Q: What does r²SCAN+rVV10 give for the etch step COF2(g) → COF (on 1 Al and 1 O) + F (on 1 Al), with the surface's O-Al parted (COF2 breaking its C-F bond) on pristine amorphous Al2O3 (1.11 nm² cell) (remark: one patch of a glass that a learned potential made; charges from the smooth valence density)?
A: The Bader charge summed over all atoms from the incoming gas in the adsorbed-product configuration is -0.36 e.

Task: estimate the HSE06 result for a pair made of a B vacancy defect and C substituting for B in c-boron nitride (charge 0, spin 1, about Cs symmetry, nucleus: C with 4 N at 1.40 to 1.53 Å, part of the defect, 4.04 Å from the atom with the most spin).
Answer: smallest-magnitude principal component of the carbon-13 HFC tensor -0.46 MHz, A(¹³C) principal value (second largest in magnitude) -0.58 MHz, largest-magnitude principal value of the ¹³C hyperfine tensor 0.64 MHz and core-polarization contribution to the ¹³C isotropic hyperfine coupling constant 0.00 MHz

Task: estimate the HSE06 on r²SCAN+rVV10 geometries result for wurtzite AlN with Ca on 16.7% of the cation sites and Ge on 16.7% of the cation sites (stress-free, one quasi-random Al32Ca8Ge8N48 cell, lowest unconstrained path found for polarization reversal in 48 formula units).
Answer: calculated energy band gap (at the transition state) 2.94 eV

Q: What does PBEsol on HSE06 geometries give for a pair made of Zr substituting for Hf and Lu substituting for Hf in monoclinic hafnium oxide (space group P2_1/c, #14) (charge +1, spin 1, about C1 symmetry, nucleus: O with 3 Hf at 2.04 to 2.17 Å, 2.61 Å from the atom with the most spin)?
A: The ¹⁷O Fermi contact term is -4.65 MHz, the ¹⁷O dipolar hyperfine coupling T (A∥ = a_iso + 2T) is -10.5 MHz, the ¹⁷O quadrupole coupling constant is -2.04 MHz and the site spin magnetisation (Voronoi-cell integration) is 0.136 electrons.

Q: What does DD-PBE0 on HSE06 geometries give for a pair made of F at an interstitial site and Hf substituting for In in cubic indium oxide (charge +1, spin 1/2, on the In site with 6 O at a mean 2.19 Å, about C1 symmetry, nucleus: Hf with 1 F at 2.07 Å and 6 O at 2.07 to 2.17 Å, part of the defect, 2.12 Å from the atom with the most spin) (remark: a lower, rearranged state exists)?
A: The site spin magnetisation (Voronoi-cell integration) is -0.011 electrons.

Q: What does r²SCAN+rVV10 give for a capacitor at V = 0 (film: wurtzite AlN (0001), both electrodes: TiN (111) with Ti termination) (8 cation planes thick, rock-salt TiN strained to fit the film, abrupt single-domain model, with 1 N added for each outermost cation at its top interface, polarized away from the top interface) (remark: not checked against measurements)?
A: The mean cation–anion relative polar displacement along the plane normal in the bulk is 0.59 Å.

Task: estimate the ωB97M-V//ωB97X-D3(BJ) result for the homogeneous gas reaction in which RuH2Cl2 and SiH4 swap ligands to yield RuH3Cl and SiH3Cl (remark: not checked against measurements; DFT didn't confirm the whole path).
Answer: singlet TS enthalpy at 298 K with respect to the isolated reactants (step 2 of 2) 22.7 kJ/mol

Task: estimate the r²SCAN on HSE06 geometries result for W substituting for Sn in rutile tin dioxide (space group P4_2/mnm, #136) (charge +1, spin 1/2, about D2h symmetry, nucleus: Sn with 6 O at 2.05 to 2.10 Å, 3.22 Å from the atom with the most spin, mean of 2 alike) (remark: sensitive to the k-mesh).
Answer: site spin magnetisation (Voronoi-cell integration) 0.027 electrons

Q: What does r²SCAN+rVV10 on rev-vdW-DF2 geometries give for an ordered monolayer of the carboxylic acid C3H6O2 (R-COOH → RCOO* + H*, R = ethyl, H* on a surface anion) on pristine GaN(10-10) (remark: this kind of calculation missed its lab check)?
A: The coverage Γ of lowest E per molecule (tested at 2.43, 3.04 and 4.06) is 2.43 molecules/nm².

Task: estimate the r2SCAN result for an O atom (bonded to 2 Ga and 1 Zn; 3.89 Å from the defect) at interstitial H (charge -1; as a hydroxyl; nearest metals Zn at 2.4 Å, Ga at 2.6 Å, Zn at 2.6 Å, Ga at 2.6 Å and Zn at 3.0 Å) in amorphous GaZnO_x (Ga/Zn = 1/2) (remark: such values missed their lab check; a learned potential made the glass; metals trap two of the electrons, and in HSE06 such forms are almost never as stable as charge +1).
Answer: ¹⁷O QCC (C_Q) 4.92 MHz and quadrupole asymmetry parameter η 0.34

Task: estimate the LAK on r²SCAN geometries result for an In atom (bonded to 6 O; 3.22 Å from the defect) at an O vacancy holding two H (charge +2; as one H on metal and a hydroxyl; the missing O was bonded to 2 In and 2 Ga; nearest metals Ga at 1.9 Å, In at 2.2 Å, In at 2.3 Å, Ga at 3.3 Å and Ga at 3.5 Å) in amorphous InGaO_x (In/Ga = 2/1) (remark: such values missed their lab check, which had only other elements; a learned potential made the glass).
Answer: ¹¹⁵In nuclear quadrupole coupling constant (C_Q) 316 MHz

Q: What does r2SCAN give for interstitially incorporated Na in amorphous Ta2N (relaxed from the largest voids, mean over sites) (remark: not checked against measurements; a learned potential made the glass; the glass settled further at some sites; an estimate, as the glass settled further at some sites)?
A: The incorporation energy with respect to bulk Na is 1.62 eV.

Q: What does LAK on r²SCAN geometries give for ZnO:Ti (P6₃mc) with [Ti] = 5.9×10²⁰ cm⁻³ (1.39% of Zn sites) (periodic array of neutral dopants, at the undoped r2SCAN lattice, no spin-orbit coupling) (remark: the same calculation in HSE06 missed its lab check)?
A: The calculated E_g(charged) − E_g(neutral) for the undoped host with as many extra electrons in jellium is -0.009 eV, the optical band gap widening (undoped host, same electron concentration, jellium background) is 1.314 eV, the m*_opt (undoped host + jellium, same electron concentration) is 0.469 m₀ and the bare free-carrier plasmon energy of the impurity-free host with the same number of added electrons in jellium is 1.86 eV.

Task: estimate the r²SCAN+rVV10//rev-vdW-DF2 result for the elementary step CNH2* → NH2* + C* on Mo5Si3(110) with Si termination (remark: not checked against measurements).
Answer: reaction energy for separately adsorbed reactants and products -0.07 eV

Task: estimate the CCSD(T)//ωB97X-D3(BJ) result for the gas-phase protolysis GeCl2F2 + HF → GeClF3 + HCl (remark: the same calculation in ωB97M-V missed its lab check on activation energies; its basis overbinds saddles with such heavy atoms, so the barrier is probably too low).
Answer: enthalpy of activation at 298 K (singlet pathway, from separated reactants) 105.8 kJ/mol

Q: What does rev-vdW-DF2 give for the reaction Ni(CH2CHCH2)(Cp)* → Ni(CH2CHCH)(Cp)* + H* on Si-terminated NiSi2(111) precovered with 15.6 Ni per nm² (1.15 nm² cell) (remark: this method missed its lab check on clean surfaces' barriers; it binds differently on the clean surface)?
A: The E_TS(covered) − E_TS(clean), both relative to the gas phase is -0.96 eV.

Q: What does r²SCAN ΔSCF on r²SCAN+rVV10 geometries give for a C atom (in CH3; bonded to 3 H, and to Si of the surface) of reacted InMe3 (split into C2H6BrIn (with Br from the slab, with no bond to the surface) and CH3 (on Si)) on (2×1)-reconstructed Si(100) surface with each dimer atom capped by one Br (coverage 0.85 per nm²) (remark: its lab check passed, but had no case like this; other products may be lower)?
A: The E_B(C 1s) (adsorbate-free surface E_vac = 0, calibrated to one experimental line) is 288.53 eV.

Task: estimate the LAK on r²SCAN geometries result for an O atom (bonded to 1 In, 1 Ga and 1 Zn at 1.82 to 2.10 Å) in In-Ga-Zn oxide (amorphous, 1:1:2 metal atomic ratio) (defect-free, quenched sample 7) (remark: such values missed their lab check; a learned potential made the glass).
Answer: ¹⁷O QCC (C_Q) 4.13 MHz

Q: What does r2SCAN give for an O atom (bonded to 2 In and 1 Ga; 2.26 Å from the defect) at an O vacancy holding one H (charge -1; as H on metal; the missing O was bonded to 3 In; nearest metals In at 1.7 Å, In at 1.8 Å, In at 2.2 Å, Zn at 3.1 Å and In at 3.2 Å) in InGaZnO4 in the amorphous phase (remark: not checked against measurements; a learned potential made the glass; it may ionize in a larger cell; metals trap two of the electrons, and in HSE06 such forms are almost never as stable as charge +1; without the cell's charged background, about 0.2 eV higher per unit of positive charge; with the core hole its sign may differ)?
A: The initial-state O 1s binding energy relative to the average for oxygen in the defect-free film is -0.19 eV and the O 1s binding energy shift in the initial-state approximation, relative to the same atom without the defect is -0.39 eV.

Task: estimate the rev-vdW-DF2 with spin-orbit coupling result for a single ZrS2 sheet on a polar monolayer Al2Se3 substrate of the α-In2Se3 structure type (1×1 on 1×1 cells, the polar layer strained to fit, the polar layer's dipole away from ZrS2, which lies on its sixfold side) (remark: not checked against measurements).
Answer: zone-center VBM energy with the top-side vacuum level set to zero -6.351 eV, proportion of the valence-band-edge state localised in layer 1 from the bottom 97 %, proportion of the valence-band-edge state localised in layer 2 from the bottom 3 %, conduction band minimum at M relative to the top vacuum level -5.517 eV, layer 1 character of the conduction-band minimum (bottom layer = 1) 3 % and layer 2 character of the conduction-band minimum (bottom layer = 1) 97 %

Task: estimate the r2SCAN result for a Zn atom (bonded to 4 O; 3.79 Å from the defect) at an O vacancy holding one H (charge +1; as H on metal; the missing O was bonded to 2 In and 1 Zn; nearest metals Zn at 1.8 Å, In at 2.1 Å, In at 2.6 Å, In at 3.7 Å and Zn at 3.8 Å) in amorphous InZnO_x (In/Zn = 2/1) (remark: not checked against measurements; a learned potential made the glass; includes a lasting rearrangement of the glass; without the cell's charged background, about 0.2 eV higher per unit of positive charge; with the core hole its sign may differ).
Answer: initial-state Zn 1s binding energy relative to the average for zinc in the defect-free film 0.33 eV and Zn 1s binding energy shift in the initial-state approximation, relative to the same atom without the defect 0.22 eV

Task: estimate the r2SCAN result for an O atom (bonded to 3 In; 3.76 Å from the defect) at interstitial H (charge +1; as a hydroxyl; nearest metals In at 2.6 Å, In at 2.8 Å, In at 2.9 Å, In at 2.9 Å and In at 3.1 Å) in amorphous InZnO_x (In/Zn = 5/1) (remark: not checked against measurements; a learned potential made the glass; without the cell's charged background, about 0.2 eV higher per unit of positive charge; with the core hole its sign may differ).
Answer: initial-state O 1s binding energy relative to the average for oxygen in the defect-free film -0.59 eV and O 1s binding energy shift in the initial-state approximation, relative to the same atom without the defect -0.15 eV

Q: What does rev-vdW-DF2 give for Al(CH3) on Al(CH3)-precovered (7.7 nm⁻²) Al/Co-terminated CoAl(110) (0.91 nm² cell) (remark: this method missed its lab check on clean surfaces)?
A: The formation energy with Al(s), CH4(g) and H2(g) as reference states is -0.03 eV and the shift in adsorption energy vs. the clean surface (positive if weaker) is 0.91 eV.

Task: estimate the harmonic transition-state theory on RPBE//rev-vdW-DF2 result for the reaction C2H2* → CHC* + H* on Ru/Si-terminated CsCl-type RuSi(110) precovered with 14.4 Si per nm² (0.97 nm² cell) (remark: an adsorbed state may be short-lived; the surface itself rearranges; the barrier may be too high, as the path starts above the reactants' lowest state; the barrier may be too low, as DFT didn't follow the whole path).
Answer: log10(k_rev/s⁻¹) at 300 °C, per site at unit coverages 4.1

Task: estimate the binary-encounter-Bethe (BEB) theory on Hartree-Fock orbitals with an ωB97M-V threshold result for gaseous BH2(NiPr2) (name: (diisopropylamino)borane) (remark: not checked against measurements).
Answer: electron energy at the peak of the ionisation cross section 76 eV

Task: estimate the HISS result for H_i close to the Ge(001)–GeO2 boundary (0.3 Å into the amorphous GeO2 from interface 2, bonded to 1 O at charge +1, bonded to 1 O at charge -1, Fermi level at the VBM of Ge, against H2 molecules) (remark: one site in one model; not checked against measurements).
Answer: formation energy (q = +1) -0.13 eV

Task: estimate the DD-RSH-CAM result for Ta at an interstitial site in bixbyite lanthanum oxide (remark: a lower state may be missing; spin-orbit coupling matters here, and is left out; less sure for a partly filled d or f shell; r2SCAN misplaces the host's 4f levels; a charge may not be stable; the host's gap may be too wide; this method missed its lab check).
Answer: donor level (+/0) above E_v 5.44 eV, donor level (+/0) below E_c 0.78 eV, acceptor level (0/−) above E_v 5.48 eV and acceptor level (0/−) below E_c 0.73 eV

Task: estimate the DD-r²SCAN result for Os substituting for Ga in 3C-gallium phosphide (net spin 1 μB at charge 0 and 2 μB at charge -1) (remark: the spin is unsure; from an extrapolated curve; such barriers missed their lab check, and real ones can be far lower).
Answer: classical barrier for electron capture at charge state 0 (configuration-coordinate diagram) 0.62 eV

Q: What does r²SCAN+rVV10//rev-vdW-DF2 give for H–O bond cleavage in OH* on Al-terminated D0₂₃-ZrAl3(110) (remark: the same calculation in rev-vdW-DF2 missed its lab check)?
A: The activation energy from the adsorbed reactant is 1.08 eV.

Task: estimate the r2SCAN result for Ir on Zr's site in monoclinic ZrO2 (space group P21/c) (net spin 1 μB at charge 0 and 0 μB at charge -1) (remark: such values missed their lab check).
Answer: reorganisation energy λ for q = 0, starting at the q = -1 equilibrium geometry 0.75 eV, Huang–Rhys factor S for relaxation in charge state 0 from the geometry of charge state -1 16, effective harmonic phonon energy of the q = 0 potential energy curve in the 0/-1 configuration coordinate diagram 38 meV, reorganisation energy λ for q = -1, starting at the q = 0 equilibrium geometry 0.76 eV, Huang–Rhys factor S for relaxation in charge state -1 from the geometry of charge state 0 16 and effective harmonic phonon energy of the q = -1 potential energy curve in the 0/-1 configuration coordinate diagram 37 meV

Q: What does LAK on r²SCAN geometries give for an O atom (bonded to 3 Ga; 3.81 Å from the defect) at an O vacancy holding two H (charge +2; as one H on metal and a hydroxyl; the missing O was bonded to 1 In and 2 Ga; nearest metals Ga at 1.8 Å, Ga at 1.9 Å, In at 2.3 Å, Ga at 3.1 Å and Ga at 3.3 Å) in amorphous InGaO_x (In/Ga = 1/5) (remark: such values missed their lab check; a learned potential made the glass)?
A: The ¹⁷O QCC (C_Q) is 5.58 MHz.

Task: estimate the LAK on r²SCAN geometries result for an O atom (bonded to 2 Ga and 1 Zn; 1.61 Å from the defect) at interstitial H (charge +1; as a hydroxyl; nearest metals Ga at 2.3 Å, Zn at 2.4 Å, Zn at 2.5 Å, Ga at 2.7 Å and Ga at 2.8 Å) in amorphous GaZnO_x (Ga/Zn = 1/1) (remark: such values missed their lab check; a learned potential made the glass).
Answer: ¹⁷O QCC (C_Q) 2.80 MHz